DFT results

According to r2SCAN with HSE06 band edges, Cr3Zr on amorphous HfO2 (remark: a learned potential made the glass; doubtful) has a hole injection barrier of 4.189 eV.